Calculated properties

With RPBE, we obtain for Ti2W2VN5 [I4mm] (on the lattice of Ti2Nb2VN5) a DOS near E$_F$ (about ±0.2 eV) of 0.507 states/eV per atom.
With DFT-r2SCAN, we obtain for Hf3TiN4 [Pm-3m] (+1% uniaxial strain along [111]) a volume per atom of 11.1 Å^3/atom.
Calculations on Pt$_2$NiCd [#12] with rSCAN yield a DOS near E$_F$ (about ±0.2 eV) of 0.951 states/eV per atom and an average Fermi velocity of 3.417 10⁵ m/s.
Calculations on MoVC$_2$ [#51] with DFT-PBE yield a DOS near E$_F$ (about ±0.2 eV) of 0.627 states/eV per atom.